DFT results

Within DFT-r2SCAN, Ag5SiO4(100) [Pnnm, #58] (2 Ag termination above Ag2O, from the bulk band edges) is found to have a CBM depth below vacuum of 4.5 eV.
Within DFT-HSE06, SrCo2(PO4)2(001) [P-1, #2] (O termination above Co, from the bulk band edges) is found to have a CBM depth below vacuum of 3.6 eV.
Within DFT-r2SCAN, a (11-1)-oriented surface of ziesite (Cu2V2O7) (CuO3 termination above CuO, from the bulk band edges) is found to have a CBM depth below vacuum of 5.5 eV.
Within DFT-r2SCAN, Ca5P3H(10-10) [P63/mcm, #193] (P termination above Ca, from the bulk band edges) is found to have a CBM depth below vacuum of 3.1 eV.